Computed values

m-HfO<sub>2</sub>, technetium atom occupying a hafnium lattice site, N↑ − N↓ equivalent to 2 μB at q = -1 and 1 μB at q = -2 by DD-r2SCAN (remark: the host also self-traps holes; such values missed their lab check) → free-to-bound emission linewidth at 0 K (hole capture in charge state -2) 0.54 eV